DFT results

Compound & Space group & System & Method & Remark & Result & observed \\
\hline
gas-phase reaction Cd(OtBu)2 → Cd(OtBu) + OtBu & - & - & a collision-limit estimate on CCSD(T)//PBE0-D3(BJ) & not checked against measurements & log10 of an upper bound on the high-pressure rate constant in s⁻¹ (200 °C) -13.7; log10 of an upper bound on the high-pressure rate constant in s⁻¹ (300 °C) -7.9; log10 of an upper bound on the high-pressure rate constant in s⁻¹ (400 °C) -3.7 & - \\
(110)-oriented ZrSi2 surface & Cmcm, no. 63 & outer planes as cut: Si/Si/Zr/Zr at depths of 0.0/0.7/1.2/2.0 Å, axes: 3.7 × 14.8 × 3.7 Å & rev-vdW-DF2 & not checked against measurements & work function 4.98 eV & ZrSi2 (Cmcm): work function = 3.95 eV \\
monatomic hydrogen adsorbed on the (111) facet of NiSi terminated by both Ni and Si after adsorption of 7.8 silicon atoms per square nanometer & - & periodic surface cell of 1.16 square nanometres & r2SCAN+rVV10//rev-vdW-DF2 & the same calculation in rev-vdW-DF2 missed its lab check on clean surfaces; the surface itself rearranges & formation energy (against H2(g)) -0.35 eV; change in adsorption energy from the clean surface (positive if weaker) 0.39 eV & - \\
atomic O coadsorbed with 2.7 preadsorbed N(CH3)2 per nm² on Mo(110) & - & periodic surface cell of 1.12 square nanometres & rev-vdW-DF2 & this method missed its lab check on clean surfaces & formation energy (against H2O(g) and H2(g)) -1.87 eV; change in adsorption energy from the clean surface (positive if weaker) -0.04 eV & - \\
amorphous Al2O3 with 7.2 OH per nm² & - & tricarbonyl(cycloheptatriene)molybdenum adsorbed on a full inhibitor layer of acetylacetone (enol) (bound by Hacac + OH* → C5H7O2* + H2O; 3.6 per nm²), 1.11 nm² cell & transition-state theory on optB88-vdW//r2SCAN+rVV10 & not checked against measurements; one patch of a glass that a learned potential made; the slab has a lower form; with estimated vibrations & Arrhenius activation energy of molecular desorption (250 °C) 0.74 eV; log10 of the rate constant of molecular desorption in s⁻¹ (150 °C) 9.1; log10 of the rate constant of molecular desorption in s⁻¹ (250 °C) 10.8; log10 of the rate constant of molecular desorption in s⁻¹ (350 °C) 12.0 & - \\
Ru(EtCp)(dmpd) adsorbed on Ru(0001) precovered with 1.3 (EtCp) per nm² & - & 1.59 nm² cell, dmpd: 2,4-dimethylpentadienyl & rev-vdW-DF2 & this method missed its lab check on clean surfaces & adsorption energy (negative if bound) -1.20 eV; change in adsorption energy from the clean surface (positive if weaker) 0.29 eV & - \\
TiN(111), with a full layer of O in the places of the next N, and H on one O in three & - & B atom (bonded to 3 F, and to O of the surface) of intact adsorbed BF3, coverage 1.08 per nm² & r2SCAN+rVV10 & an idealized termination & bond length B-F 1.39 Å; bond length B-O (to the surface) 1.52 Å; height above the adsorbate-free surface's top heavy atom 1.5 Å & - \\
amorphous In-Ga-Zn oxide (In:Ga:Zn = 1:2:1) & - & H atom (neighbours In at 1.79 Å (which has 5 O), Ga at 2.02 Å (5 O), Zn at 2.04 Å (4 O); nearest O at 2.37 and 2.41 Å) at an O vacancy holding one H (charge 0; as H on metal; the missing O was bonded to 1 In and 2 Ga; nearest metals In at 1.5 Å, Ga at 1.8 Å, Zn at 2.3 Å, Ga at 2.8 Å and Zn at 3.7 Å) & HSE06 on r2SCAN geometries & not checked against measurements; a learned potential made the glass; this form is never the stable one in HSE06 & isotropic ¹H hyperfine coupling 18 MHz; principal ¹H hyperfine value (smallest in size) 17.0 MHz; principal ¹H hyperfine value (middle in size) 17.3 MHz; principal ¹H hyperfine value (largest in size) 19.6 MHz & - \\